Calculations on RhNaSe<sub>2</sub> (space group R3m, No. 160) with r²SCAN yield a hole mass (harmonic mean over directions) of 1.620 m_e.